Computed values

When NbF5 [C2/m] is calculated with rev-vdW-DF2 (remark: not checked against measurements; has imaginary modes), the Δ_fH at T = 298 K, harmonic, referenced to Nb(s) + F2(g) at p(F2) = 1 bar is -3.160 eV/atom.
We ran PBEsol on Co_Ag in 3C-silver (remark: this method missed its lab check) and found that its one third of the trace of the isotropic elastic dipole tensor, Tr(P)/3 (positive if the defect expands the lattice) is -4.0 eV.
We ran RPBE on rescaled PBEsol geometries on a free-standing wire, 1.74 nm across and running along [100], of cobalt aluminide [Pm-3m] (60-atom Al30Co30 repeat unit, axial transport at 300 K) (remark: not checked against measurements; the k-mesh may miscount a channel; another spin state competes) and found that its ballistic-limit conductance (chemical potential shift Δμ = -0.2 eV) is 22.2 G₀, its ballistic-limit conductance (chemical potential shift Δμ = -0.1 eV) is 18.9 G₀, its ballistic-limit conductance (chemical potential shift Δμ = +0.1 eV) is 18.1 G₀ and its ballistic-limit conductance (chemical potential shift Δμ = +0.2 eV) is 18.1 G₀.
When intermediate INT1 of aqueous-phase Si–N bond scission by NH2O⁻ in the Si3N4 model cluster Si(NHSiH3)2F-NHSiH3 (3 further explicit waters, etchant at 1 mol/L, associative path; at this point: adduct) is calculated with ωB97M-V/SMD//B3LYP-D4, the Si–N(leaving group) Wiberg bond index is 0.72, the partial charge on the central Si from IAO population analysis is 1.75 e, the q_IAO(leaving N) is -1.17 e and the Si-O WBO (newly formed bond) is 0.52.
We ran r2SCAN+rVV10//rev-vdW-DF2 on cyclo[CH(SiCl2)CHCHCHCH]* → cyclo[CH(SiCl)CHCHCHCH]* + Cl* on Ni-terminated δ-Ni2Si(100) (axes b < a < c) (remark: the same calculation in rev-vdW-DF2 missed its lab check) and found that its activation energy (E_a) relative to the adsorbed reactant state is 0.34 eV.
When the gas-phase dipolar dissociation e⁻ + SiCl2(NH3) → SiCl2⁻ + NH3⁺ + e⁻ is calculated with PBE0-D3(BJ)//ωB97X-D3(BJ) (remark: not checked against measurements), the thermodynamic energy threshold E_thr at 0 K is 9.65 eV.
We ran r2SCAN with spin–orbit coupling + Boltzmann transport with a constant mean free path on Lu5Si3 [P63/mcm] (r2SCAN-relaxed structure) (remark: the same calculation in r2SCAN missed its lab check) and found that its initial slope dρ_H/dB of the ordinary Hall resistivity for B ∥ a at 295 K (negative if electron-like) is -5.38 ×10⁻¹⁰ m³/C, its normal Hall coefficient at 295 K in a weak magnetic field parallel to c (negative for n-type conduction) is -27.3 ×10⁻¹⁰ m³/C and its ordinary ⟨R_H⟩ (295 K, B → 0, orientation average) is -12.7 ×10⁻¹⁰ m³/C.
We ran r2SCAN+rVV10 on a bilayer of PtSSe (S-Pt-Se from the bottom) on H-MoTe2 in AbA AbC stacking (stacking written from the bottom layer up, anion sites capitalized, lattice mismatch fully accommodated by strain) (remark: not checked against measurements) and found that its E − E(AbA BcA) is 110.11 meV per unit cell, its interlayer distance between facing atomic planes is 3.963 Å and its potential step ΔV (upper minus lower vacuum) is 581.2 mV.
When a C_O-H_i pair in HZO [Pc] (polar orthorhombic phase, Hf and Zr in alternate (001) planes, charge +1, on the O site with 2 Zr at 2.04 to 2.16 Å and 1 Hf at 2.13 Å, atom: C with 1 H at 1.09 Å, 1 O at 1.55 Å, 1 Zr at 2.12 Å and 1 Hf at 2.21 Å, part of the defect) is calculated with PBEsol ΔSCF on r2SCAN geometries (remark: such values missed their lab check), the C 1s BE shift referenced to the carbon-on-oxygen defect with charge -2 is 3.34 eV.
We ran RPBE//rev-vdW-DF2 on the reaction Ru(Me-amd)(CO)* → Ru(CO)* + Me-amd* on Ru(10-15) (Me-amd: N,N'-dimethylacetamidinate) (remark: this method puts whole depositions too far uphill) and found that its energy change of the surface reaction, each species adsorbed on its own is -0.34 eV.
When the gas-phase reaction SiBrI3 → SiBrI2 + I is calculated with r2SCAN+rVV10//PBE0-D3(BJ), the molar enthalpy of reaction at 298 K is 260.3 kJ mol⁻¹.
We ran r2SCAN+rVV10 on one Co atom on free-standing monolayer 1H-MoSe2 with O in place of one Se of the upper face (where it lands from above, in a periodic sheet of 81 atoms) and found that its ε_HOMO relative to E_vac on the atom's side is -4.32 eV and its lowest unoccupied level relative to vacuum on the atom side is -4.05 eV.
When an isolated pair of neutral Rh and Ag atoms (lowest electronic state found, relative to the separate atoms) is calculated with scalar-relativistic PBE0 (remark: not checked against measurements), the energy relative to the separated atoms at R = 0.8 Å is 572.8 eV, the energy relative to the separated atoms at R = 0.9 Å is 344.0 eV, the energy relative to the separated atoms at R = 1 Å is 215.1 eV, the energy relative to the separated atoms at R = 1.1 Å is 138.5 eV, the energy relative to the separated atoms at R = 1.2 Å is 89.84 eV and the energy relative to the separated atoms at R = 1.3 Å is 58.13 eV.
When the reaction O-H* + Mo(NtBu)2(NMe2)2 → O-Mo(NtBu)(NHtBu)(NMe2)2* (Mo(NtBu)2(NMe2)2 = bis(tert-butylimido)bis(dimethylamido)molybdenum) on m-ZrO2(-111) hydroxylated with 4.5 bridging OH nm⁻² (1.33 nm² supercell) is calculated with ωB97M-V//r2SCAN+rVV10 (remark: r2SCAN+rVV10 missed its lab check on barriers; includes a rearrangement of the surface), the E_a from the adsorbed state is 0.47 eV.
When B_N in silicon carbodiimide nitride [Aea2] (lattice site of multiplicity 8 and Wyckoff letter b, bonded to 1 C, bond lengths averaging 1.21 Å) is calculated with r2SCAN with HSE06 band edges (remark: the carriers may be the host's own; a charge may not be stable; the host's gap may be too narrow), the (-/2-) charge transition level above the VBM is 4.91 eV and the (-/2-) charge transition level below the CBM is 0.86 eV.
We ran r2SCAN-D4//ωB97X-D3(BJ) on the gas-phase dissociative ionization e⁻ + InMe(hfac) → InMe⁺ + hfac + 2 e⁻ (hfac: hexafluoroacetylacetonato) (remark: not checked against measurements) and found that its thermodynamic energy threshold E_thr at 0 K is 10.16 eV.
We ran B2GP-PLYP-D3(BJ)//ωB97X-D3(BJ) on dissociative electron attachment to gas-phase CF3CHF yielding CF3CH⁻ + F (parent molecule: 1,2,2,2-tetrafluoroethyl radical) (remark: not checked against measurements) and found that its thermodynamic energy threshold E_thr at 0 K is 3.18 eV.
We ran RPBE//r2SCAN+rVV10 on the reaction HCl(g) → HCl(surface, split or whole) on initially bare bixbyite In2O3(111), after adsorbing 0.6 HCl per nm² (1.78 nm² cell) (remark: not checked against measurements) and found that its average reaction energy from zero to this coverage is -1.89 eV.
We ran ωB97M-V//ωB97X-D3(BJ) on the gas-phase dissociation EtCpH⁺ → C5H5 (SMILES [C]1=CC=CC1) + C2H5⁺ (parent molecule: 1-ethylcyclopentadiene) (remark: not checked against measurements) and found that its energy of dissociation at 0 K is 4.77 eV.
When a Si atom (bonded to 4 I) of gaseous silicon tetraiodide (SiI4) (isolated molecule) is calculated with RPBE ΔSCF on r2SCAN+rVV10 geometries, the Si 2p3/2 core-electron binding energy (CEBE) relative to vacuum after calibration to a single measured line is 108.51 eV and the silicon 2p3/2 core-electron binding energy shift (ΔCEBE) from Si bonded to 4 H in gaseous SiH4 is 1.41 eV.
When an O atom (bonded to 1 In and 2 Ga at 1.81 to 2.06 Å) in InGaZnO4 with an amorphous structure (non-defective cell, melt-quench realization 4) is calculated with LAK on r2SCAN geometries (remark: such values missed their lab check; a learned potential made the glass), the ¹⁷O C_Q is 4.81 MHz.
When the aqueous cleavage of the Si-Si bond of Si(OSiH3)(SiH3)(OH)-SiH3 (a cluster model of silicon with oxygen) by HF (1 M etchant, 3 more waters treated explicitly, associative channel) is calculated with ωB97M-V/SMD//B3LYP-D4 (remark: this method missed its lab check), the electronic complexation energy (reactant complex minus separated reactants) is -31.6 kJ mol⁻¹, the electronic energy of the first transition state (Si–F bond formation with 2 hydrogen transfers) with respect to the isolated reactants is -10.1 kJ mol⁻¹, the ΔE_elec of the intermediate (adduct) vs. separated reactants is -17.2 kJ mol⁻¹, the electronic energy of the second transition state relative to the separated reactants (Si-Si breaks and 3 H transfers) is 13.5 kJ/mol and the electronic energy of the post-reaction complex with respect to the separated reactants is -165.0 kJ mol⁻¹.
We ran ωB97X-D3(BJ) on gaseous Rh(OMe)3⁺ (doublet, cation of: trimethoxorhodium) and found that its vibrational zero-point energy is 3.430 eV.
We ran r²SCAN on a Zn atom (bonded to 4 O; to 5 O without the defect; 2.69 Å from the defect) at an O vacancy holding one H (charge -1; as H on metal; the missing O was bonded to 4 Zn; nearest metals Zn at 1.8 Å, Zn at 1.8 Å, Zn at 2.2 Å, Zn at 2.7 Å and Zn at 3.3 Å) in gallium zinc oxide (amorphous, 1 Ga per 5 Zn) (remark: not checked against measurements; a learned potential made the glass; metals trap two of the electrons, and in HSE06 such forms are almost never as stable as charge +1; without the cell's charged background, about 0.2 eV higher per unit of positive charge; with the core hole its sign may differ) and found that its Zn 1s BE shift (initial state only) vs. mean Zn BE of the defect-free film is 0.05 eV and its change in the atom's initial-state Zn 1s binding energy on introducing the defect is 0.24 eV.
When OsTaTe4 [Pmn21] (r2SCAN-relaxed structure, a < b < c) is calculated with r2SCAN with spin–orbit coupling (remark: without dispersion, so weakly bound layers or chains may lie too far apart), the ballistic-limit conductance per cross-sectional area, current crossing the (111) plane is 0.196 ×10¹⁵ S/m².
We ran PBEsol on orthorhombic antipolar Hf0.5Zr0.5O2 (space group No. 61, Pbca) containing yttrium on 6.25% of its cation sites and charge-balancing oxygen vacancies on 1.56% of its O sites (coherent with the (001) plane of the polar phase at +2% biaxial strain, in its own most stable orientation, one SQS supercell (Hf15Zr15Y2O63)) (remark: not checked against measurements) and found that its relative energy with respect to the ferroelectric Pca2_1 film is -19.4 meV per formula unit.
We ran ωB97M-V/C-PCM//B3LYP-D4 on the breaking of the silicon-silicon bond in Si(SiH3)2(OH)-SiH3 (a molecular model of silicon) by the H2F3⁻ ion in water (1 M etchant, 3 more waters treated explicitly, associative channel) (remark: this method missed its lab check; the change with temperature is unreliable) and found that its log₁₀(k_TST/s⁻¹) per bond (80 °C, [etchant] = 1 M) is -0.9.
When a N_O-Sn_Si pair in low quartz (silica) (charge 0, spin 1/2, about C1 symmetry, nucleus: O with 2 Si at 1.61 to 1.62 Å, 2.65 Å from the atom with the most spin) is calculated with DD-PBE0 on HSE06 geometries, the a_iso(¹⁷O) is -5.64 MHz, the ¹⁷O axial hyperfine parameter b with A∥ = a + 2b is -6.43 MHz, the e²qQ/h for ¹⁷O is -5.36 MHz and the local spin population from Voronoi analysis is 0.033 electrons.
We ran PBE0-D3(BJ)/SMD//B3LYP-D4 with 12 explicit outer waters on the formation of [TiO(CH4N2O)(OH)2(H2O)2] and H2O from [Ti(OH)4(H2O)2] and CH4N2O in aqueous solution (ligand, in any protonation state: urea) (remark: not checked against measurements, and ωB97M-V/SMD's mean absolute error on binding constants is 1.8 log units) and found that its logarithm of the equilibrium constant (log_10 K) at 25 °C is 3.0.
We ran harmonic transition-state theory on r2SCAN+rVV10//rev-vdW-DF2 on the reaction of adsorbed NH3 with adsorbed F to give adsorbed NH2 and adsorbed HF on Mo(321) pre-covered with 7.2 F atoms per nm² (surface cell area 1.11 nm²) (remark: the same calculation in rev-vdW-DF2 missed its lab check on clean surfaces' barriers) and found that its log10 of the forward rate constant in s⁻¹ at 200 °C, per site at unit coverages is -1.9, its log10 of the forward rate constant in s⁻¹ at 300 °C, per site at unit coverages is 0.6 and its log10 of the forward rate constant in s⁻¹ at 400 °C, per site at unit coverages is 2.4.
When gaseous SiH3 (name: silyl radical) is calculated with PBE0-D3(BJ)//ωB97X-D3(BJ), the adiabatic ionization energy is 8.22 eV.
We ran rev-vdW-DF2 on SiH2I* on Si-terminated Mo3Si(110) (remark: this method missed its lab check; some starts fell apart, so it may be short-lived) and found that its formation energy relative to SiH4(g), HI(g) and H2(g) is -2.01 eV.